Formula	Space group	Functional	V/N [Å^3/atom]
SrThO3 (strontium thorate)	#62	r2SCAN	17.0
Ti5N4	C2/m	r2SCAN	10.5